Simulation summary

| Formula | Symmetry | Case | Theory | Minimum As–As nearest-neighbor distance [Å] | Minimum As–Cu nearest-neighbor distance [Å] | Minimum Cu–Cu nearest-neighbor distance [Å] |
|---|---|---|---|---|---|---|
| Cu | Fm-3m | randomly placed As atoms on Cu sites, 2.9 per 100 lattice sites | GGA-PBEsol | 2.89 | 2.43 | 2.44 |